First-principles data

| Formula | Method | Ground-state charge for electron chemical potential at midgap [e] | Highest thermodynamically stable charge state [e] | Most negative stable charge state [e] |
|---|---|---|---|---|
| paired Nb_W and P_Se substitutionals at adjacent sites in free-standing monolayer 2H-WSe2 | dielectric-dependent range-separated hybrid r²SCAN | -1 | 0.00 | -2 |